Crystal & Symmetry & Theory & Result \\
\hline
Nb4AlB & P4/mcc & r2SCAN meta-GGA & unsigned quadrupole coupling constant (QCC) of Al 2.93 MHz; highest Al NQR frequency 0.878 MHz; electric field gradient (EFG) V$_{zz}$ at boron nuclei 1.17 ×10²¹ V/m²; quadrupole asymmetry parameter for boron 0.00; unsigned quadrupole coupling constant (QCC) of B 1.15 MHz; highest B NQR frequency 0.573 MHz \\
tetragonal NbNiSi$_{2}$ & P4/nmm & r2SCAN meta-GGA & unsigned quadrupole coupling constant (QCC) of Ni 7.12 MHz; highest Ni NQR frequency 3.56 MHz \\